r2SCAN+rVV10 predicts that ThGeS (space group I4/mmm, tetragonal) has an E$_{form}$ of -1.61 eV/atom.
DFT-r2SCAN gives La2Co2AlC (space group Immm) an E$_{form}$ of -0.31 eV/atom.
DFT-r2SCAN predicts that ErFeC$_{2}$ (space group Amm2, orthorhombic) has an E$_{form}$ of -0.31 eV/atom.
DFT-r2SCAN predicts that Nb8Fe (space group Fmmm) has an E$_{form}$ of 0.07 eV/atom.
r2SCAN+rVV10 gives C4H7AsO2S2 (space group P212121) an E$_{form}$ of -0.32 eV/atom.
DFT-r2SCAN predicts that Ga$_{8}$Te (space group I4/mmm, tetragonal) has an E$_{form}$ of 0.22 eV/atom.
DFT-r2SCAN predicts that Ta$_{2}$Se$_{2}$S (space group P2$_{1}$/m, monoclinic) has an E$_{form}$ of -0.96 eV/atom.
r2SCAN+U gives Bi$_{5}$Fe$_{2}$O$_{12}$ (space group C2/m, monoclinic) an E$_{form}$ of -1.33 eV/atom.
DFT-HSE06 predicts that Ca$_{3}$Ga$_{2}$N$_{4}$ (space group I4$_{1}$/acd, tetragonal) has an E$_{form}$ of -0.75 eV/atom.
r2SCANh predicts that CuMnVO$_{4}$ (space group Cmcm, orthorhombic) has an E$_{form}$ of -2.03 eV/atom.
DFT-r2SCAN gives Sc$_{2}$RhCu (space group Pmma, orthorhombic) an E$_{form}$ of -0.67 eV/atom.
DFT-r2SCAN gives Mn3Co (space group Cmcm) an E$_{form}$ of -0.11 eV/atom.